[r2SCAN+U] Ag3NiF6 [P21/c, #14]: site moments (Ni) = 1.68 μB
[r2SCAN+rVV10] AsSeS [C2/m]: volume = 22.6 Å³/atom
[r2SCAN] HfPd9In2 [P4/mmm]: reflectance (450 nm) = 62 %, reflectance (550 nm) = 65 %, reflectance (633 nm) = 57 %, reflectance (650 nm) = 57 %
[r2SCAN] TlPd2F5 [Imma]: distance to the next valence band of its spin = 0.62 eV
[r2SCAN+U shifted to the HSE06 gap] CuCoV4O12 [P1]: refractive index at 589 nm (at 9° from a) = 2.09, refractive index at 589 nm (at 20° from b) = 2.27, refractive index at 589 nm (at 25° from c) = 2.28
[r2SCAN+rVV10] Ag3Te2 [P-421m]: field gradient Vzz (Te) = -9.86 ×10²¹ V/m², field gradient's asymmetry (Te) = 0.87
[r2SCAN+rVV10] Pd3VTe4 [P-43m, #215]: electrons per atom (filled shells, Pd 4d) = 9.3, band centre from the Fermi level (filled shells, Pd 4d) = -3.24 eV, electrons per atom (filled shells, V 3d) = 3.9, band centre from the Fermi level (filled shells, V 3d) = -1.56 eV, electrons per atom (filled shells, Te 5s) = 1.8, band centre from the Fermi level (filled shells, Te 5s) = -11.66 eV
[r2SCAN] CoSn2 [C2/m, #12]: site moments (Co) = 1.12 μB
[r2SCAN] Rh5Ga4Sn [P4/mmm, #123]: mean Bader basin volume (Rh) = 16.5 Å³, mean Bader basin volume (Ga) = 10.9 Å³, mean Bader basin volume (Sn) = 16.1 Å³
[r2SCAN] IrPdSi [Pnma]: interband ε2 (3 eV) = 12, interband ε2 (5 eV) = 6.6
[r2SCAN] IrPd2Zn8 [Immm, #71]: width of hyperbolic range = 0.00 eV, mean interband ε2 from 800 to 2500 nm = 29
[r2SCAN] Ti3PdC [I4/mcm, #140]: field gradient Vzz (Pd) = -0.22 ×10²¹ V/m², field gradient's asymmetry (Pd) = 0.00, quadrupole coupling size (Pd) = 3.51 MHz, highest NQR line (Pd) = 1.05 MHz, field gradient Vzz (C) = 0.01 ×10²¹ V/m²
[r2SCAN] W5Pt3 [Cmmm]: states at Fermi level with spin-orbit coupling = 0.58 per eV per atom, cohesive energy with spin-orbit coupling = 6.76 eV/atom
[r2SCAN+rVV10] K3Br2F [Pnma]: energy of formation = -2.26 eV/atom
[r2SCAN] Zr2InSb3 [P-4m2, #115]: unscreened plasma energy of free electrons = 3.72 eV, least unscreened plasma energy over polarisations = 1.88 eV, lowest plasmon = 16.02 eV, sunlight absorbed by an opaque piece = 50 %, daylight through a 10 nm film = 24 %, width of hyperbolic range = 0.00 eV
[r2SCAN] Cr2Ni9Sn [P4/mmm, #123]: sizes of spin moments (with spin-orbit coupling, Cr) = 2.52 μB, net spin moment (with spin-orbit coupling) = 4.30 μB per formula unit
[r2SCAN] LuPtSn [P-62m, #189]: unscreened plasma energy of free electrons = 3.26 eV, least unscreened plasma energy over polarisations = 2.52 eV, lowest plasmon = 14.88 eV, sunlight absorbed by an opaque piece = 49 %, daylight through a 10 nm film = 24 %, width of hyperbolic range = 0.00 eV
[r2SCAN+rVV10] LiAg2Br2Cl [Cmc21, #36]: energy above hull = 81 meV/atom, cohesive energy = 2.96 eV/atom, density = 4.43 g/cm³
[HSE06] BaTa2O6 [P4/mmm]: calculated least direct gap = 4.01 eV, calculated band gap with spin-orbit coupling = 3.61 eV, calculated least direct gap with spin-orbit coupling = 3.87 eV; vs experiment: BaTa2O6 (orthorhombic): band gap = 4.1 eV; BaTa2O6 (tetragonal, P4/mbm): band gap = 3.8 eV
[r2SCAN] AlPO4 [Cmcm, #63]: hole mass (along a) = 1.0 m_e, hole mass (along c) = 3.2 m_e, hole mass (along b) = 6.9 m_e
[r2SCAN+rVV10] C24H38N8O8 [P-1, #2]: mean electron mass = 15.00 m_e
[r2SCAN+rVV10] C10H17N7O2 [P-1, #2]: mean Bader basin volume (C) = 8.3 Å³, mean Bader basin volume (H) = 6.2 Å³, mean Bader basin volume (O) = 15.7 Å³, mean Bader basin volume (N) = 12.3 Å³
[r2SCAN+rVV10] C22H18CuN10O14S4 [P-1]: magnetisation = 0.016 T
[r2SCAN+rVV10] Tl2BaCeSe4 [P2/m, #10]: volume = 32.1 Å³/atom
[r2SCAN] Fe2Pt9Cu [P4/mmm]: net moment = 0.77 μB/atom
[r2SCAN] PdSe [P42/mbc, #135]: nearest neighbours (Pd–Se) = 2.43 Å
[r2SCAN] V2NiPt8 [Immm, #71]: magnetisation = 0.048 T, spin polarisation at Fermi level = -12 %
[r2SCAN] La2Zn3Al5 [Ibam, #72]: electrons per atom (filled shells, La 5d) = 2.5, band centre from the Fermi level (filled shells, La 5d) = -2.24 eV, electrons per atom (filled shells, La 4f) = 0.1, band centre from the Fermi level (filled shells, La 4f) = -1.67 eV, electrons per atom (filled shells, Zn 3d) = 9.9, band centre from the Fermi level (filled shells, Zn 3d) = -7.77 eV
[r2SCAN] CaAuInGa [C2/m, #12]: colour CIELAB (L*) = 80, colour CIELAB (a*) = 2, colour CIELAB (b*) = -4, colour CIELAB (C*) = 5
[r2SCAN+rVV10] Sr2InPbP [P21/m, #11]: mean Bader charge (Sr) = 1.42 e, mean Bader charge (In) = 0.01 e, mean Bader charge (Pb) = -1.17 e, mean Bader charge (P) = -1.67 e
[r2SCAN] Sc2NbCo5B2 [P4/mbm, #127]: site moments (Sc) = -0.18 μB, site moments (Nb) = -0.08 μB, site moments (B) = -0.05 μB
[r2SCAN] La2Ni3PtSn4 [P-4m2]: interband ε2 (0.5 eV) = 52, interband ε2 (0.75 eV) = 30, interband ε2 (1 eV) = 24, interband ε2 (1.25 eV) = 18, interband ε2 (1.5 eV) = 16, interband ε2 (2 eV) = 14